wurtzite ZnO (P6<sub>3</sub>mc, No. 186), Cu-Ga pair (Cu<sub>Zn</sub>–Ga<sub>Zn</sub>), charge +1, spin 1/2, about C1 symmetry, nucleus: O with 1 Ga at 1.84 Å, 2 Zn at 2.01 Å and 1 Cu at 2.20 Å, 2.2 Å from the atom with the most spin / r2SCAN on HSE06 geometries (remark: in a test radical the isotropic part was over 25% off the all-electron value) / isotropic ¹⁷O hyperfine constant A<sub>iso</sub> 3.46 MHz / ¹⁷O dipolar hyperfine coupling T (A∥ = a<sub>iso</sub> + 2T) 0.65 MHz
In-Ga-Zn oxide (amorphous, 1:3:6 metal atomic ratio), O atom (bonded to 3 Ga and 1 Zn; 2.70 Å from the defect) at interstitial H (charge +1; as a hydroxyl; nearest metals Ga at 2.4 Å, Zn at 2.6 Å, Zn at 2.6 Å, Ga at 2.8 Å and Zn at 3.1 Å) / r2SCAN meta-GGA (remark: not checked against measurements; a learned potential made the glass; without the cell's charged background, about 0.2 eV higher per unit of positive charge; with the core hole its sign may differ) / initial-state O 1s binding energy relative to the average for oxygen in the defect-free film 0.89 eV / initial-state oxygen 1s core-electron binding energy minus that of the same atom without the defect 0.01 eV